Simulation summary

rev-vdW-DF2 predicts that ordered CaGe2As0.5P1.5 (Pm) has a density of states within about 0.2 eV of the Fermi level of 0.059 states/eV per atom.
DFT-HSE06 gives LaPtP (P-6m2) a density of states within about 0.2 eV of the Fermi level of 0.266 states/eV per atom, a mean Fermi velocity of 3.711 10⁵ m/s, a shear modulus (Hill average) of 56.49 GPa, a Young's modulus (Hill average) of 147.1 GPa, an elastic constant C11 of 232.4 GPa and an elastic constant C12 of 118.3 GPa.